Calculated properties

Q: What does r²SCAN+rVV10 give for Nb0.66Ta0.13Zn0.08Te0.13O2.31 glass (remark: a learned potential made the glass)?
A: The Cahill minimum lattice thermal conductivity at room temperature is 0.78 W/mK, the Cahill-Pohl minimum thermal conductivity at high temperature is 0.85 W/mK, the longitudinal acoustic velocity is 4.26 km s⁻¹ and the shear wave velocity is 2.40 km s⁻¹.

Q: What does r²SCAN+rVV10 give for Ta0.68Al0.25Zr0.07O2.21 glass (remark: a learned potential made the glass; this method failed its lab check; its conductivities tend to be low)?
A: The thermal conductivity at 100 K from Allen-Feldman theory is 0.357 W/mK, the thermal conductivity at 150 K from Allen-Feldman theory is 0.489 W/mK, the thermal conductivity at 200 K from Allen-Feldman theory is 0.586 W/mK, the thermal conductivity at 250 K from Allen-Feldman theory is 0.658 W/mK, the thermal conductivity at 400 K from Allen-Feldman theory is 0.783 W/mK and the thermal conductivity at 500 K from Allen-Feldman theory is 0.826 W/mK.